{"formula": "cubic yttrium(III) oxide", "sg": "Ia-3", "case": "substitutional Fe on the Y site, S = 3/2 center of charge -2 and roughly C1 symmetry, on the Y site coordinated by 6 O at 2.28 Å on average", "xc": "r2SCAN on HSE06 geometries", "net spin magnetization summed over all Fe sites [electrons]": 3.13, "net spin magnetization summed over all O sites [electrons]": 0.04, "net spin magnetization summed over all Y sites [electrons]": -0.17}